DFT results

dibarium titanate (Ba$_2$TiO$_4$) in No. 139 was studied in hybrid DFT (HSE06), where its calculated band gap equals 3.29 eV.
Within hybrid DFT (HSE06), Tc2As3 in P-1 is found to have a calculated band gap of 0.00 eV.